## amorphous InGaZnO4, In atom (bonded to 5 O; 3.68 Å from the defect) at an O vacancy holding one H (charge -1; as H on metal; the missing O was bonded to 3 In and 1 Ga; nearest metals In at 1.6 Å, In at 1.8 Å, In at 2.2 Å, Zn at 3.5 Å and Ga at 3.6 Å)
HSE06 on r2SCAN geometries results
remark: such values missed their lab check, which had only other elements; a learned potential made the glass; metals trap two of the electrons, and in HSE06 such forms are almost never as stable as charge +1
¹¹⁵In quadrupolar coupling constant C_Q: -131 MHz